underdense amorphous InGaZnO4 of density 5.24 g/cm³, O atom (bonded to 1 In and 2 Ga; 3.10 Å from the defect) at interstitial H (charge +1; as a hydroxyl; nearest metals Ga at 2.4 Å, Ga at 2.5 Å, Ga at 2.5 Å, Ga at 2.6 Å and Zn at 2.8 Å) by r²SCAN (remark: not checked against measurements; a learned potential made the glass; without the cell's charged background, about 0.2 eV higher per unit of positive charge; with the core hole its sign may differ) -> initial-state ΔBE(O 1s) vs. the O mean in the defect-free film 0.15 eV, ΔE_B(O 1s, initial state) with respect to the same site in the defect-free cell 0.18 eV